[DFT-PBE] LaCoAl2 in Cmmm, +2% biaxial strain in the (001) plane: density of states within about 0.2 eV of the Fermi energy = 0.934 states/eV per atom, strain-induced change in total energy = 4.365 meV/atom, mean in-plane normal stress in the tension-positive convention = 1.282 GPa
[optB88-vdW] trigonal HfTe2 (hafnium ditelluride) in P-3m1, uniaxial strain ε = -4.5% along [1-100]: density of states within about 0.2 eV of the Fermi energy = 0.200 states/eV per atom, average Fermi velocity = 4.499 10⁵ m/s, strain-induced change in total energy = 16.52 meV/atom, tension-positive uniaxial stress = -3.592 GPa
[DFT-PBEsol] CoPdNi2Ge4 in Pm: density of states within about 0.2 eV of the Fermi energy = 0.327 states/eV per atom
[DFT-PBE] monoclinic ordered NiSi0.25Ge0.75 in Pm, under biaxial strain of +2% in the (001) plane: density of states within about 0.2 eV of the Fermi energy = 0.293 states/eV per atom, mean in-plane normal stress in the tension-positive convention = 4.310 GPa
[DFT-PBE] tetragonal SmPtGa3 in I-4m2: density of states within about 0.2 eV of the Fermi energy = 1.869 states/eV per atom, spin polarization near the Fermi level = 74.98 %, maximum spin magnetic moment on a single atom = 5.416 μB
[DFT (LDA)] hexagonal MoRu in P-6m2, at 2.5 GPa: density of states within about 0.2 eV of the Fermi energy = 0.897 states/eV per atom, average Fermi velocity = 5.098 10⁵ m/s
[DFT-PBEsol] tetragonal CoNiSi2 in P4mm, at the lattice parameters of PtNiSi2: density of states within about 0.2 eV of the Fermi energy = 0.557 states/eV per atom, average Fermi velocity = 3.009 10⁵ m/s
[DFT-PBE] RuRhCo2 in R-3m: density of states within about 0.2 eV of the Fermi energy = 1.375 states/eV per atom, average Fermi velocity = 3.516 10⁵ m/s, spin polarization near the Fermi level = -16.09 %, maximum spin magnetic moment on a single atom = 1.300 μB
[DFT-PBE] orthorhombic ordered TaSi0.5Ge0.5 in Pmm2, uniaxial strain ε = +1.5% along [010]: density of states within about 0.2 eV of the Fermi energy = 0.359 states/eV per atom, average Fermi velocity = 6.977 10⁵ m/s
[DFT-PBE] hexagonal TaInS2 in P-6m2: density of states within about 0.2 eV of the Fermi energy = 0.368 states/eV per atom, average Fermi velocity = 5.151 10⁵ m/s
[DFT (LDA)] trigonal Ge2Al2Te5 in P-3m1, under biaxial strain of -2.4% in the (0001) plane (remark: doubtful): density of states within about 0.2 eV of the Fermi energy = 0.183 states/eV per atom
[DFT-PBEsol] rhombohedral TaWCN in R3m: density of states within about 0.2 eV of the Fermi energy = 0.324 states/eV per atom, average Fermi velocity = 6.621 10⁵ m/s
[rev-vdW-DF2] cubic AlCNi3 in Pm-3m, uniaxial ε_[110] = +4.5%, ε⊥ = 0: density of states within about 0.2 eV of the Fermi energy = 0.440 states/eV per atom
[DFT-PBE] L21 FeCo2Ge (remark: doubtful): density of states within about 0.2 eV of the Fermi energy = 0.738 states/eV per atom, spin polarization near the Fermi level = -47.96 %
[TPSS] orthorhombic Sb2GaP2As in Imm2, at the lattice parameters of In2GaP2As: density of states within about 0.2 eV of the Fermi energy = 0.551 states/eV per atom
[DFT-PBE] fluorite-type tin dioxide (remark: doubtful): density of states within about 0.2 eV of the Fermi energy = 0.015 states/eV per atom